First-principles data

According to DFT (r2SCAN), TbNi4B [P6/mmm] has a width of hyperbolic range of 0.00 eV and a mean interband ε2 from 800 to 2500 nm of 46.
At the DFT (r2SCAN) level, YScPt2Ga2 [P-3m1] shows a width of hyperbolic range of 0.00 eV and a mean interband ε2 from 800 to 2500 nm of 22.
At the DFT (r2SCAN) level, Ca2 Rh5 Sn4 [Fmmm] shows a width of hyperbolic range of 0.00 eV and a mean interband ε2 from 800 to 2500 nm of 37.
According to DFT (r2SCAN), As3 C1 Se4 Y8 [R-3m] has a width of hyperbolic range of 0.00 eV and a mean interband ε2 from 800 to 2500 nm of 3.6.
According to DFT (r2SCAN), Ga1 Pt3 Y4 [Pmm2] has a width of hyperbolic range of 0.00 eV and a mean interband ε2 from 800 to 2500 nm of 39.
According to DFT (r2SCAN), Ba2LaZn6 [P6/mmm] has a width of hyperbolic range of 0.00 eV and a mean interband ε2 from 800 to 2500 nm of 39.
According to DFT (r2SCAN), Ba1 Mg1 Zn3 [P4_2/mmc] has a width of hyperbolic range of 0.00 eV and a mean interband ε2 from 800 to 2500 nm of 32.
According to DFT (r2SCAN), Al2 Ca1 Zn10 [Fmmm] has a width of hyperbolic range of 0.00 eV and a mean interband ε2 from 800 to 2500 nm of 74.
According to DFT (r2SCAN), Ru3 Y4 Zn1 [P4/mmm] has a width of hyperbolic range of 0.00 eV and a mean interband ε2 from 800 to 2500 nm of 37.
At the DFT (r2SCAN) level, Cu3Zn [P63/mmc] shows a width of hyperbolic range of 0.00 eV and a mean interband ε2 from 800 to 2500 nm of 15.
According to DFT (r2SCAN), Ca1 Ni3 Zn2 [P6/mmm] has a width of hyperbolic range of 0.00 eV and a mean interband ε2 from 800 to 2500 nm of 35.
At the DFT (r2SCAN) level, ordered AgIn0.5Al0.5 [P4/mmm] shows a width of hyperbolic range of 0.00 eV and a mean interband ε2 from 800 to 2500 nm of 34.